Simulation summary

Task: estimate the DFT-r2SCAN result for β-gadolinium dihydride(100) surface (terminated by a half-occupied layer of Gd over 2 H).
Answer: WF 2.57 eV

Task: estimate the DFT-r2SCAN result for A15 vanadium-gallium(100) surface (terminated by a half-occupied layer of V over V$_{2}$Ga).
Answer: surface formation energy 2.31 J/m^2

Q: What does r2SCAN+rVV10 give for praseodymium monoarsenide(110) surface in No. 225 (terminated by a half-occupied layer of PrAs over PrAs)?
A: The surface formation energy is 1.21 J/m^2.

Q: What does r2SCAN with HSE06 band edges give for fluorine at the oxygen position in bixbyite diindium trioxide in No. 206 (remark: Its formation energy is below zero at every Fermi level, so either the crystal takes up this defect in bulk, or a competing phase that would limit it isn't listed)?
A: The (+1/0) CTL below the CBM is 0.03 eV.

Task: estimate the r2SCAN+rVV10 result for the (010) surface of Ba6Bi3O in Cmc21 (ending in 2 Ba over Ba and 2 Bi).
Answer: average surface stress (f$_{xx}$ + f$_{yy}$)/2 (positive in tension) 0.1 N/m

Q: What does DFT-HSE06 give for hydrogen at an interstitial site paired with silicon at the indium position in CuAu-type InGaAs$_{2}$ (ordered alloy phase)?
A: The E$_{bind}$ for Si$_\text{In}^{+1}$ + H$_\text{i}^{+1}$ → (Si$_\text{In}$-H$_\text{i}$)$^{+2}$ (isolated defects minus complex) is -0.17 eV and the E$_{bind}$ for Si$_\text{In}^{+1}$ + H$_\text{i}^{+1}$ + 2 e⁻ → (Si$_\text{In}$-H$_\text{i}$)$^{0}$ (isolated defects minus complex) is 0.44 eV.

Task: estimate the r2SCAN+rVV10 result for Au1 Ba1 P1(10$\bar{1}$2) surface in No. 194 (terminated by AuP over 2 Ba).
Answer: surface formation energy 0.76 J/m^2

Q: What does DFT-HSE06 give for Sr on Hf's site next to Ti on Hf's site in monoclinic HfO2 in P21/c?
A: The E$_{bind}$ for E$_{F}$ = E$_{v}$ + E$_{g}$/2 (isolated defects minus complex) is 0.49 eV and the E$_{bind}$ for n-type limit, E$_{F}$ = E$_{c}$ (isolated defects minus complex) is -0.58 eV.

Q: What does DFT-r2SCAN give for the (11-20) surface of hexagonal La(OH)3 in P63/m (ending in 2 H over O and O, from the bulk band edges)?
A: The CBM depth below vacuum is 1.38 eV.

Q: What does r2SCAN with HSE06 band edges give for platinum at the silicon position in β-trisilicon tetranitride?
A: The (-1/-2) CTL above the VBM is 3.40 eV, the (-1/-2) CTL below the CBM is 2.37 eV, the (-2/-3) CTL above the VBM is 3.61 eV, the (-2/-3) CTL below the CBM is 2.16 eV, the (-3/-4) CTL above the VBM is 4.37 eV and the (-3/-4) CTL below the CBM is 1.40 eV.

Q: What does PBE0 give for sulfur at the oxygen position paired with germanium at the gallium position in β-gallium sesquioxide (remark: Ge_Ga–S_O(+5) may not be converged; the host may rearrange around Ge_Ga–S_O(+5))?
A: The (+5/+3) CTL above the VBM is 1.24 eV.

Q: What does r2SCAN with HSE06 band edges give for interstitial H in YVO4 in Cmcm?
A: The ZPL energy for hole capture by the 0 charge state is 3.60 eV, the Franck-Condon shift d$_{FC}$ for capture of a hole by a center of charge 0 is 1.15 eV, the average vibrational quantum for hole capture by a center of charge 0 is 82 meV, the lower bound on the electron–phonon coupling strength (Huang–Rhys S) for hole capture at defect charge 0 is 14.0, the classical barrier for nonradiative hole capture in charge state 0 is 1.31 eV and the vertical emission energy for radiative hole capture by the 0 state is 2.45 eV.

Task: estimate the r2SCAN with HSE06 band edges result for oxygen at the nitrogen position in N3 Ta1 Zn2 in No. 36 (8b position, fractional coordinates 0.16, 0.17, 0.38, equilibrated with the material's decomposition products).
Answer: formation energy ΔE$_{f}$ with the Fermi level at the center of the bandgap 0.09 eV

Q: What does r2SCAN with HSE06 band edges give for aluminum at the beryllium position in Be1 Se4 Zn3 in No. 121 (defect formation energy minimized over growth conditions)?
A: The defect formation energy of the +1 charge state for E$_{F}$ at the valence band edge is -1.57 eV, the defect formation energy of the 0 charge state for E$_{F}$ at the valence band edge is 1.38 eV and the defect formation energy of the -1 charge state for E$_{F}$ at the valence band edge is 4.66 eV.

Task: estimate the DFT-r2SCAN result for a neutral vacant rhodium site in Rh1 Sc3 Si3 in No. 62 (Rh-rich growth conditions).
Answer: unrelaxed defect formation energy 3.76 eV and change in total magnetization -1.2 μB

Q: What does DFT-r2SCAN give for a neutral S vacancy in Mg4P6N12S in I-43m (S-rich)?
A: The E$_{f}$ is 5.17 eV.

Q: What does DFT-r2SCAN give for a neutral vacant tungsten site in wolframite-type zinc tungsten oxide (W-rich growth conditions)?
A: The E$_{f}$ is 13.97 eV.

Task: estimate the DFT-r2SCAN result for Ba1 Cu2 F8(20$\bar{1}$) surface in No. 5 (terminated by F over F and Cu).
Answer: surface formation energy 0.26 J/m^2

Task: estimate the DFT-r2SCAN result for C18 La11 Mn3(0001) surface in No. 148 (terminated by La over La$_{9}$Mn$_{3}$C$_{18}$).
Answer: WF 2.44 eV

Task: estimate the DFT-HSE06 result for cobalt at the molybdenum position in 2H-molybdenum(IV) telluride.
Answer: emission linewidth at room temperature for electron capture by the 0 charge state 0.18 eV

Task: estimate the DFT-HSE06 result for oxygen at the nitrogen position in Ba1 N2 Si1 in No. 64 (Wyckoff position 8f (0, 0.1, 0.42)).
Answer: (+1/-1) CTL above the VBM 3.15 eV and (+1/-1) CTL below the CBM 0.97 eV

Q: What does DFT-r2SCAN give for TiNiSi-type MnCoGe(001) surface (terminated by Mn over Ge)?
A: The WF is 4.17 eV.

Q: What does r2SCAN+rVV10 give for a substitutionally disordered alloy of Mn$_{0.125}$Mg$_{0.875}$Te in No. 186?
A: The enthalpy of formation is -0.96 eV/atom.

Q: What does DD-RSH-CAM give for a vacant oxygen site in Li1 O8 Ta3 in No. 15 (Wyckoff position 8f (0.15, 0.05, 0.06)) (remark: further charges may be stable)?
A: The ZPL energy for hole capture by the +1 charge state is 4.72 eV, the Franck-Condon shift d$_{FC}$ for capture of a hole by a center of charge +1 is 1.53 eV, the average vibrational quantum for hole capture by a center of charge +1 is 63 meV, the lower bound on the electron–phonon coupling strength (Huang–Rhys S) for hole capture at defect charge +1 is 24.4, the classical barrier for nonradiative hole capture in charge state +1 is 1.66 eV and the vertical emission energy for radiative hole capture by the +1 state is 3.19 eV.